DFT results

r2SCAN predicts that the (010) surface of Sr2Zn3O5 (space group Immm) (4.2 Å film) has an electron affinity χ of 2.69 eV.

optB88-vdW gives a neutral Ca self-interstitial in MnVCa2O7 (space group Cm) (cell size N_atoms = 33) (remark: doubtful) a calculated widest gap in the density of states around EF of 0.892 eV.